First-principles data

According to r2SCAN, the (111) surface of cubic Cr (chromium) (Pm$\bar{3}$n) (4.2 Å slab) (remark: doubtful) has an average nearest-neighbor distance of 2.490 angstrom, a film thickness t from the outermost nuclear positions of 3.992 angstrom and a minimum nearest-neighbour distance of 2.487 angstrom. At the r2SCAN level, vanadium substituting for Ti in cubic TiMnPtAl (F$\bar{4}$3m) (1 in every 8 substituted) shows a lattice parameter a of 6.006 angstrom, a mean distance between the dopant and its 8 nearest neighbours of 2.569 angstrom and an atomic volume change ΔΩ/Ω$_0$ of -0.435 %.